{"compound": "LiGaGeSiN₄(210) slab", "space_group": "Pc, #7", "method": "r²SCAN", "surface energy [J/m²]": 2.21}
{"compound": "C₅H₄(101) slab", "space_group": "P2₁/m, #11", "method": "r²SCAN+rVV10", "surface energy [J/m²]": 0.19}
{"compound": "Mn₂CuGa(100) slab", "space_group": "I4/mmm, #139", "method": "r²SCAN", "surface energy [J/m²]": 1.54}
{"compound": "ScCrO₂(111̄) slab", "space_group": "P2/c, #13", "method": "r²SCAN", "surface energy [J/m²]": 0.84}
{"compound": "ScNi4S2", "space_group": "P42/mnm", "system": "(111) surface, no spin", "method": "r²SCAN", "surface energy [J/m²]": 1.05}
{"compound": "Sc₃HfIrPt₃BiSb₃(213̄1) slab", "space_group": "R3m, #160", "method": "GGA-PBEsol", "remark": "may be polar", "surface energy [J/m²]": 1.58}
{"compound": "Li₂Mn₂GeO₅(010) slab", "space_group": "P2₁, #4", "method": "r²SCAN", "remark": "may be polar", "surface energy [J/m²]": 1.08}
{"compound": "SrSc₁₂S₁₉(101̄0) slab", "space_group": "P6₃/mmc, #194", "method": "r²SCAN", "surface energy [J/m²]": 0.63}